First-principles data

stannite Cu2CdSnS4 (I-42m), (001) surface by r2SCAN meta-GGA -> specific surface energy 0.33 J/m²
Mg5Sr (P6/mmm), spin-paired calculation by r²SCAN+rVV10 -> atomic volume 27.7 Å^3/atom
Ba2NdTaO6 (Fm-3m) by r2SCAN meta-GGA -> atomic volume 16.1 Å^3/atom
BiIn3S4 (Cc), H in an interstitial position (H(i)) by a hydrogen-like model (on r²SCAN+rVV10's band mass) (remark: a hydrogen-like estimate) -> depth of the defect's deepest level from the nearer band edge 0.01 eV, defect donor level below the conduction band edge 0.01 eV
NiGeSb (P21/c), (100) surface, another cut, no spin by r2SCAN meta-GGA -> work function 4.64 eV
Ca3Ga2N4 (C2/c) by HSE06 hybrid DFT -> calculated smallest direct gap 3.17 eV, calculated band-gap energy (incl. SOC) 3.17 eV
CrMo8 (I4/mmm) by r2SCAN meta-GGA -> maximum local magnetic moment 1.34 μ_B, net magnetization 0.00 T, absolute spin polarisation at the Fermi level 0.00 %, energetic preference for ferromagnetism over the lowest-lying alternative ordering -40 meV per magnetic atom
CdZn3O4 (P3m1), neutral Zn vacancy by r2SCAN meta-GGA -> vacancy-induced change in total magnetic moment 1.04 μ_B
Al3BC3 (P63/mmc) by r2SCAN meta-GGA -> heat of formation -0.21 eV/atom
La5Sb3 (11-20) surface (P63/mcm) by r²SCAN+rVV10 -> specific surface energy 1.07 J/m²
ordered CdSn0.5Si0.5P2 (I-4), substitutional In on the Cd site (In(Cd)) by a hydrogen-like model (on r²SCAN's band mass) (remark: a hydrogen-like estimate) -> depth of the defect donor level from the conduction band edge (HSE06 hybrid functional) 0.01 eV, depth of the deepest CTL from the closest band edge (HSE06 hybrid functional) 0.01 eV
ordered In0.5GaAl0.5O3 (C2/c) by r2SCAN meta-GGA -> atomic volume 11.0 Å^3/atom
In3O4 (Fd-3m) by HSE06 hybrid DFT -> heat of formation -1.42 eV/atom
SrAl2Sb2O7 (R-3) by r2SCAN meta-GGA -> net magnetic moment μ 0.00 Bohr magnetons per atom
Hf3BN2 (Immm) by r2SCAN meta-GGA (remark: 96% if the elements aren't told apart) -> surface area fraction of the dominant form on the equilibrium crystal shape 62 %
Ba3SiO (Pnma) by r2SCAN meta-GGA -> atomic volume 30.9 Å^3/atom
Ga9Lu3Pd2 (Immm) by r2SCAN meta-GGA -> atomic volume 17.4 Å^3/atom
Ba2ZnAs2 (Ibam) by DFT (PBEsol) -> weighted surface energy γ̄ (Wulff shape) 0.47 J/m², surface area fraction of the dominant form on the equilibrium crystal shape 33 %, Wulff shape flatness 1.32, particle elongation (Gibbs–Wulff construction) 1.187, Wadell sphericity of the Wulff polyhedron 0.89, formation energy of a 5 nm nanoparticle -0.856 eV/atom
C14 Laves phase Re2Y by r²SCAN+rVV10 -> heat of formation -0.21 eV/atom [experiment: formation enthalpy = -32.45 kcal/mol (298 K)]
SrB2S4 (P21/c) by r2SCAN meta-GGA -> bulk elastic modulus 51 GPa
Se5V (Cmcm) by r²SCAN+rVV10 -> net magnetic moment μ 0.00 Bohr magnetons per atom
Ba4O12Ru3Sn (R-3m) by r2SCAN meta-GGA -> atomic volume 14.0 Å^3/atom
O12Sc2W3 (Pbcn) by r2SCAN meta-GGA -> crystallographic density Dx 4.43 g/cc, decomposition energy (negative if stable) -8 meV/atom, atomisation energy per atom 6.68 eV/atom [experiment: density = 4.49 g/cm³]
orthorhombic LaLuO3 (100) surface by HSE06, as a correction to r²SCAN -> E_vac − EC (HSE06) 0.11 eV, ionisation energy (IE) of the most stable crystal face calculated with HSE06 6.48 eV